First-principles data

Task: estimate the DFT (LDA) result for Cs2GeCl5I (#107).
Answer: hole mass (harmonic mean over directions) 1.042 m_e

Q: What does r2SCAN+rVV10 give for Nb2FePtSn2 (I-42d)?
A: The hole mass (harmonic mean over directions) is 1.073 m_e.

Q: What does DFT (PBEsol) give for YIn5O9 (#8)?
A: The hole mass (harmonic mean over directions) is 1.276 m_e.

Q: What does rVV10 give for an ultrathin sheet of HfZrS2Se2 (#8) (1 layer)?
A: The hole mass (harmonic mean over directions) is 0.217 m_e.

Task: estimate the DFT (r2SCAN) result for CsK3Sc2In2O8 (C2/m).
Answer: hole mass (harmonic mean over directions) 1.151 m_e and energy of mixing from K2ScInO4 and Cs2ScInO4 in the P2/m structure 21.70 meV/atom

Q: What does rev-vdW-DF2 give for ZnRe2O8 (P-3m1) (remark: doubtful)?
A: The hole mass (harmonic mean over directions) is 2.491 m_e.

Q: What does DFT (PBEsol) give for Ac4Cd4As3PO4 (#107)?
A: The hole mass (harmonic mean over directions) is 0.254 m_e and the energy of mixing from AcCdPO and AcCdAsO in the P4/nmm structure is 1.037 meV/atom.

Task: estimate the rVV10 result for an ultrathin sheet of Sn2ZrF8 (#12) (1 layer) (remark: doubtful).
Answer: hole mass (harmonic mean over directions) 1.718 m_e

Task: estimate the rSCAN result for SrCaSi (#216).
Answer: hole mass (harmonic mean over directions) 0.620 m_e

Task: estimate the AK13 result for NaAgGa2Te4 (#82).
Answer: hole mass (harmonic mean over directions) 0.552 m_e

Task: estimate the DFT (PBEsol) result for Cs2NaLi2Br5 (#12).
Answer: hole mass (harmonic mean over directions) 1.172 m_e

Q: What does hybrid DFT (HSE06) give for MgIn2SnO6 (#146) (remark: doubtful)?
A: The hole mass (harmonic mean over directions) is 1.696 m_e.

Q: What does DFT (LDA) give for Li2MgZrSe4 (#10)?
A: The hole mass (harmonic mean over directions) is 0.382 m_e.

Task: estimate the WC result for SrCaSnO4 (Cmcm) (remark: doubtful).
Answer: hole mass (harmonic mean over directions) 1.276 m_e

Task: estimate the DFT (LDA) result for V2CdBr6 (#12) (remark: not the ground state; doubtful).
Answer: hole mass (harmonic mean over directions) 4.142 m_e

Task: estimate the DFT (r2SCAN) result for AgLiCdSiSe2S2 (#1) (remark: doubtful).
Answer: hole mass (harmonic mean over directions) 1.041 m_e